Calculated properties

| crystal | symmetry | theory | ionization potential [eV] |
|---|---|---|---|
| La5O13Si3 (10-10) | P6_3/m, no. 176 | r²SCAN | 4.09 |